Calculated properties

Task: estimate the r²SCAN+rVV10//rev-vdW-DF2 result for the reaction Zn(C2H5)Cl* → Zn(C2H5)* + Cl* on Co(0001) (remark: the same calculation in rev-vdW-DF2 missed its lab check; no saddle, as the path falls straight to the products; a reactant or product has no intact minimum).
Answer: highest energy on the proposed pathway, relative to the vapour-phase reactant -1.30 eV

Task: estimate the r²SCAN+rVV10 result for the band of the O-H stretch of OH bonded to two Hf (one mode per cell) at the reacting site before the step O-MoF5* + H2O → O-MoF4(OH)* + HF (earlier: MoF6 binds at O-H and loses F as HF) on hydroxylated monoclinic HfO2(-111) slab carrying 2.3 bridging and 2.3 terminal OH groups per square nanometer (1.3 nm² supercell) (remark: not checked against measurements; other bonds also changed, which the equation doesn't show).
Answer: infrared band strength per cell for out-of-plane polarisation 39 km/mol

Q: What does DFT-r2SCAN give for an In atom (bonded to 5 O; to 6 O without the defect; 2.44 Å from the defect) at an O vacancy (charge 0; the missing O was bonded to 3 In and 1 Ga; nearest metals In at 1.7 Å, Ga at 2.1 Å, In at 2.3 Å, In at 2.4 Å and Ga at 3.0 Å) in amorphous In-Ga-O with In:Ga = 1:2 (remark: such values missed their lab check, which had only other elements; a learned potential made the glass)?
A: The indium-115 quadrupolar coupling C_Q is -244 MHz and the asymmetry η_Q of the quadrupole coupling tensor is 0.41.

Q: What does HSE06 on r²SCAN geometries give for an H atom (of a hydroxyl; nearest O at 0.967 and 2.29 Å; its O has Ga at 1.99 Å (which has 5 O), Ga at 2.18 Å (6 O), In at 2.25 Å (6 O)) at interstitial H (charge -1; as a hydroxyl; nearest metals Ga at 2.4 Å, Ga at 2.7 Å, In at 2.7 Å, Ga at 2.8 Å and In at 3.2 Å) in amorphous In-Ga-O with In:Ga = 1:5 (remark: such values missed their lab check, which had only other elements; a learned potential made the glass; it may ionize in a larger cell; metals trap two of the electrons, and in HSE06 such forms are almost never as stable as charge +1)?
A: The quadrupolar coupling C_Q(²H) is 0.301 MHz and the asymmetry η_Q of the quadrupole coupling tensor is 0.03.

Task: estimate the CCSD(T) with measured sublimation enthalpies and rev-vdW-DF2's formation energy of the solid result for the reaction ScCp2Cl(g) + SiCl4(g) + 5/2 H2(g) → ScSi(s) + 5 C2H2(g) + 5 HCl(g).
Answer: reaction enthalpy at 298 K 14.89 eV

Task: estimate the PBEsol ΔSCF on r²SCAN geometries result for a Hf-for-Zr substitution adjacent to a Ta-for-Zr substitution in baddeleyite (ZrO2) (charge +1, atom: O with 1 Ta at 2.07 Å, 2 Zr at 2.18 to 2.32 Å and 1 Hf at 2.29 Å, 2.1 Å from the defect) (remark: such values missed their lab check).
Answer: O 1s binding energy shift with respect to the corresponding site in the pristine bulk 0.41 eV and O 1s binding energy minus its site-averaged value in the defect-free lattice 0.63 eV

Task: estimate the r²SCAN+rVV10 result for an O atom (in C5O5W; bonded to C; 4.8 Å above the adsorbate-free surface's top heavy atom) of the adsorbed product of the step W(CO)6 → W(CO)5* + CO on α-cristobalite SiO2 (101) with silanol number α_OH = 4.9 nm⁻² (single silanols) (adsorption density 0.61 nm⁻²) (remark: the product may have lower forms).
Answer: length of the O–C bond 1.15 Å

Q: What does r²SCAN+rVV10 give for a shorted capacitor of wurtzite GaN (0001) between SrO-ended SrNbO3(001) electrodes (8 cation planes thick, cubic perovskite SrNbO3 strained to fit the film, abrupt single-domain model, at the interface that the polarization points away from) (remark: not checked against measurements; an electrode reconstructed)?
A: The vertical distance between the outermost film cations and the electrode's surface plane is 3.04 Å, the Δz_buckling (first electrode layer) is 1.04 Å, the areal Bader charge density of the nearer half of the electrode is 4.63 e/nm², the average Bader charge of the film's outermost N atoms is -1.66 e and the furthest extent of the film's nitrogen beyond its last cation layer towards the electrode is 0.73 Å.

Q: What does a mean-field microkinetic model on optB88-vdW//rev-vdW-DF2 (worse than guessing on published processes) give for CoSi2 thermal ALD with alternating Co(CO)3(NO) and SiH3Cl pulses, Co(CO)3(NO) first, on Si-terminated CoSi2(111) (doses: 10 Pa for 2 s then 100 Pa for 10 s, with 5 s purges) (remark: this model missed its lab check; the model has no sink for the precursor's carbon, so any that stays limits growth; saturation is unsure, as dense layers rebuild the surface; no growth of CoSi2, with solid Si3N4 favoured; that may be false, as this functional puts deposition too far uphill; not yet steady)?
A: The net per-cycle Co growth at 300 °C is 0.00 atoms/nm² and the net per-cycle Si growth at 300 °C is 0.00 atoms/nm².

Q: What does RPBE ΔSCF on r²SCAN+rVV10 geometries give for an F atom (bonded to Ta, and to Ru of the surface; one of 3 alike) of intact adsorbed TaF5 on bare Ru(0001) (coverage 0.99 per nm²) (remark: not checked against measurements)?
A: The ΔE_B(F 1s) + Φ(adsorbate-free surface), relative to the average over 5 F bonded to Ta in gaseous TaF5 is -3.65 eV.

Task: estimate the RPBE at r²SCAN's lattice result for a Na-for-Ca substitution adjacent to the H interstitial in α-CaF2 (charge 0, C2v symmetry, local vibrational mode: the 2nd highest of 4, a bend or wag of H across its bonds to F and F).
Answer: harm. freq. 1503 1/cm

Task: estimate the DFT-HSE06 result for Ag on Ga's site in zinc-blende GaSb [F-43m] (remark: an unsure finite-size correction; spin-orbit coupling matters here, and is left out; may be too deep; less sure for a partly filled d or f shell).
Answer: (0/-) thermodynamic transition level above the valence band edge 0.19 eV, (0/-) thermodynamic transition level below the conduction band edge 0.69 eV, (-/2-) thermodynamic transition level above the valence band edge 0.43 eV and (-/2-) thermodynamic transition level below the conduction band edge 0.45 eV

Task: estimate the HSE06 ΔSCF on r²SCAN geometries result for the O atom (of those within 4 Å) whose 1s level changes most at an O vacancy holding one H (charge +1) in amorphous In-Ga-Zn oxide (In:Ga:Zn = 10:1:1) (remark: not checked against measurements; a learned potential made the glass; without the cell's charged background, about 0.2 eV higher per unit of positive charge; some sites aren't minima in HSE06).
Answer: ΔE_B(O 1s) relative to the O average in the defect-free film (mean of 21 sites) 0.26 eV, minimum ΔE_B(O 1s) over 21 sites, referenced to the mean for O in the defect-free film -0.49 eV, O 1s core-level shift (CLS) from the mean O 1s BE of the defect-free film, maximum across 21 sites 0.89 eV, avg. ΔBE(O 1s) (7 sites bonded to 3 In, vs. mean O BE of the defect-free film) 0.00 eV and avg. ΔBE(O 1s) (4 sites bonded to 4 In, vs. mean O BE of the defect-free film) 0.21 eV

Q: What does LAK on r²SCAN geometries give for a Ga atom (bonded to 5 O at 1.89 to 2.01 Å) in amorphous Ga-Zn-O with Ga:Zn = 5:1 (pristine, quenched model 8) (remark: such values missed their lab check; a learned potential made the glass; the sign means little, as η is near 1)?
A: The ⁷¹Ga quadrupolar coupling constant C_Q is 12.3 MHz.

Q: What does r²SCAN+rVV10 give for polar orthorhombic (Pca21) Hf0.5Zr0.5O2 with Sc on 12.5% of the cation sites and compensating vacancies on 3.12% of the O sites ((001) film at 0% biaxial strain, one quasi-random Hf14Zr14Sc4O62 cell, lowest unconstrained path found for polarization reversal in 32 formula units)?
A: The saddle-point volume per cation site is 33.37 Å^3 and the calculated bandgap energy (at the transition state) is 4.29 eV.

Q: What does r²SCAN+rVV10 give for the reaction Al(CH3)3(g) → Al(CH3)2* + CH3* (dissociative adsorption; Al(CH3)2 goes to the Ga rest atom and CH3 to the Ga adatom) at an adatom and the nearest rest atom (bare Ga and bare Ga) on GaN (0001) surface, 2×2, Ga adatoms, otherwise adsorbate-free (surface cell area 1.05 nm²) (remark: this method missed its lab check on barriers; a higher saddle may lie on the way; the saddle covers only a later part of the step; the saddle covers only part of the step)?
A: The reverse activation energy is 0.29 eV.

Q: What does B2GP-PLYP-D3(BJ)//ωB97X-D3(BJ) give for the gas-phase dissociative electron attachment e⁻ + TeCl(OtBu) → TeCl⁻ + OtBu (remark: not checked against measurements)?
A: The thermochemical threshold E_th(0 K) is 0.12 eV.

Task: estimate the DFT-HSE06 result for an O vacancy with added Cl near the interface of Al2O3 on Si(001) (0.2 Å into the amorphous Al2O3 from interface 1, the upper (001) face of Si against Al2O3) (remark: one site in one model; shallow levels aren't counted).
Answer: charge state of lowest formation energy with E_F at the silicon valence band edge 1 e and equilibrium defect charge for the Fermi level at E_C of Si -1 e

Task: estimate the LAK on r²SCAN geometries result for Mo_Mg-doped MgZnO2 (Pmc2_1, 3.12% of Mg sites, 6.6×10^20 cm^-3) (ordered alloy, periodic array of neutral dopants, at the undoped r2SCAN lattice, site symmetry 1, no spin-orbit coupling) (remark: not checked against measurements; another form is close in energy, and other methods may prefer it).
Answer: band center of the minority-spin Mo d impurity band in the conduction band relative to E_VBM 4.94 eV, bottom of the minority-spin Mo d level in the conduction band above the valence band edge 4.46 eV, highest energy of the minority-spin Mo d-like states in the conduction band above the top of the valence band 6.00 eV, occupancy of the minority-spin Mo d level in the conduction band 0.0 % and Mo character of the minority-spin Mo d resonance in the conduction band 59 %

Task: estimate the r²SCAN+rVV10 on r²SCAN geometries result for one impact of a neutral 25 eV Ne atom on clean Si(100)-p(2×2) (buckled dimers) + 13.5 F/nm² (θ_i = 0°, b = 0.72 Å from F at +1.0 Å and 1.81 Å from Si at −0.2 Å relative to the top, T_slab = 0 K, at max force on the projectile) (remark: not checked against measurements; one trajectory, not a mean).
Answer: potential energy relative to the slab at rest and the projectile at infinity 9.40 eV

Task: estimate the DFT-HSE06 result for an Er-for-Sb substitution in rhombohedral Sb2Te3.
Answer: Er–Te nearest-neighbour bond length for charge 0 3.04 Å and displacement of Er from the lattice site in charge state 0 0.13 Å

Q: What does binary-encounter-Bethe (BEB) theory on Hartree-Fock orbitals with an ωB97M-V threshold give for gaseous NbPhF4 (name: tetrafluoro(phenyl)niobium) (remark: not checked against measurements)?
A: The total ionisation cross section σ_ion for 70 eV electrons is 17.6 Å², the total ionisation cross section σ_ion for 100 eV electrons is 18.1 Å², the total ionisation cross section σ_ion for 200 eV electrons is 15.5 Å², the total ionisation cross section σ_ion for 500 eV electrons is 9.72 Å² and the total ionisation cross section σ_ion for 1000 eV electrons is 6.07 Å².

Task: estimate the harmonic transition-state theory on RPBE//rev-vdW-DF2 result for decomposition of adsorbed SiCl<sub>2</sub>SiCl<sub>3</sub> to adsorbed SiCl<sub>3</sub> and adsorbed SiCl<sub>2</sub> on Si/Ti-terminated Ti<sub>5</sub>Si<sub>3</sub>(0001) (remark: the program warned about an electronic state).
Answer: log10(k_1/s⁻¹), forward step, T = 200 °C 6.8, log10(k_1/s⁻¹), forward step, T = 300 °C 7.7, log10(k_1/s⁻¹), forward step, T = 400 °C 8.4 and log10 of the reverse reaction rate per site in s⁻¹ at unit coverages and 300 °C -5.3

Task: estimate the r²SCAN+rVV10//rev-vdW-DF2 result for H2O* + Cl* → HCl* + OH* on Al/Cu-terminated θ-CuAl2(101) (remark: not checked against measurements).
Answer: reaction energy at infinite separation of the adsorbed species 0.77 eV